First-principles data

HISS gives the BaV₂O₆ (010) surface in C2/m, monoclinic (3.7 Å film) an ionization energy of 8.75 eV.

HSE06 gives a sheet of ZrTiSnS6 an ionization energy of 7.13 eV.

r2SCAN predicts that substitutional Se on the S site (3-fold site) in a sheet of Sc₂S₃ (1 in 21) has an ionization energy of 7.33 eV.

PBEsol predicts that the CsScGeBr₆ (112̄0) surface in P312, trigonal (7.0 Å film) has an ionization energy of 6.54 eV.

LDA gives the CaY₂Se₄ (110) surface in Imma, orthorhombic (11.6 Å film) an ionization energy of 5.49 eV.

r2SCAN gives the (100) surface of CaBiO2I in I4mm (4.0 Å film) an ionization energy of 5.79 eV.

PBEsol gives the LiScF₄ (001) surface in I4₁/a, tetragonal (5.0 Å film) an ionization energy of 9.14 eV.

MVS gives the NaAlSe₂ (110) surface in I4̄2d, tetragonal (11.7 Å film) an ionization energy of 6.07 eV.

LDA gives the (11-20) surface of Ga4NP2As in P3m1 (3.7 Å film) an ionization energy of 5.76 eV.

MS0 gives the Y₂C (001) surface in Fd3̄m, cubic (5.1 Å film) an ionization energy of 2.80 eV.

v2-sregTM gives the CuSiAsS (112̄0) surface in R3m, rhombohedral (7.5 Å film) an ionization energy of 5.29 eV.

r2SCAN gives the ordered Ga₀.₅Al₀.₅P (001) surface in P2₁/m, monoclinic (12.9 Å film) an ionization energy of 5.21 eV.

HISS gives the Na₃Sr₂CaSb₂Bi (010) surface in Amm2, orthorhombic (20.9 Å film) an ionization energy of 2.96 eV.

r2SCAN predicts that the K₂MgH₄ (001) surface in I4/mmm, tetragonal (13.4 Å film) has an ionization energy of 3.80 eV.

PBEsol predicts that the Mg₂Zn₃S₄Se (100) surface in I4̄m2, tetragonal (5.8 Å film) has an ionization energy of 5.71 eV.

HSE06 gives the (101) surface of Sr2Sb2Te in I4/mmm (4.2 Å film) an ionization energy of 3.60 eV.

MS-B86bl predicts that the (11-20) surface of NaLiZnTe2 in P3m1 (11.0 Å film) has an ionization energy of 4.89 eV.

HSE06 predicts that substitutional Pb on the Bi site in a sheet of NiBi₂F₈ (1 in 6) (remark: not the ground state) has an ionization energy of 8.43 eV.

r2SCAN+D3(BJ)-ATM gives the (100) surface of Sr4BiTe2Br in I4/mmm (16.4 Å film) an ionization energy of 3.69 eV.

r2SCAN+D3(BJ)-ATM gives the SrRuSb₂ (100) surface in P4/nmm, tetragonal (4.4 Å film) an ionization energy of 4.20 eV.

PBEsol+D3(BJ) gives the B1 KBr (001) surface (19.7 Å film) an ionization energy of 5.74 eV. Experimentally, KBr (Fm-3m) has an ionisation energy of 8.37 eV (photoelectric threshold).

HSE06 gives a 2D sheet of Sn₂InSbTe₅ in Cmc2₁, orthorhombic (1 layer) an ionization energy of 4.86 eV.

GAM predicts that the (11-20) surface of La2Ni2AsP in P-6m2 (8.1 Å film) has an ionization energy of 3.14 eV.

PBEsol predicts that the KGdS₂ (112̄0) surface in R3̄m, rhombohedral (8.1 Å film) has an ionization energy of 4.53 eV.